Computed values

crystal & method & remark & result \\
\hline
monoclinic ScNbO₄(010) with a hexagonal CdS(11-20) overlayer & r2SCAN+rVV10 with HSE06 band edges & - & valence band offset ΔEv (positive if lower in ScNbO₄) 1.61 eV; conduction band offset ΔEc (positive if lower in ScNbO₄) -1.33 eV \\
crystalline MoTi/amorphous Al₂O₃ interface, with 7 O/nm² at the interface & r2SCAN & a learned potential made the glass; this method failed its lab check & effective workfunction Φ_eff 4.451 eV \\
YVO₄(110) covered by Pb(111) & r2SCAN+rVV10 with HSE06 band edges & - & electron Schottky barrier 0.33 eV \\
α-silicon nitride-type Si₃N₄(0001) covered by TiN(001) & r2SCAN+rVV10 & this method failed its lab check & separation work 1.95 J m⁻²; work of adhesion (capped at twice the metal surface energy) 1.95 J m⁻²; contact angle 85 deg \\